DFT results

Within HISS, silicon-site antimony (site 2 of 2) in SiO2 in Cc (1 in 12) is found to have a computed width of the largest electronic gap close to EF of 3.082 eV, a computed HOMO-LUMO energy gap ΔEHL of 2.783 eV, a total spin moment per cell of 1 Bohr magnetons and a maximum spin magnetic moment on a single atom of 0.194 Bohr magnetons. When undoped SiO2 (phase not stated) is measured, the band gap is 9.0 eV (300 K).